At the r2SCAN+rVV10 level, a Cl atom (in ClF, which has no bond to the surface; bonded to F; accepting an H bond from O) of reacted ClF3 (split into ClF2 (on La) and F (on La)) on (0001) face of hexagonal-phase La2O3 after hydroxylation, with OH at an areal density of 10.0 nm⁻² (areal coverage of 0.83 per square nanometer) (remark: one of several forms of this termination; the surface is metastable, as it has a lower form; other products may be lower) shows a r(Cl-F) of 1.74 Å, a H···A hydrogen-bond length (accepted from O) of 2.24 Å and a z coordinate relative to the highest non-hydrogen atom of the slab without adsorbate of 1.7 Å.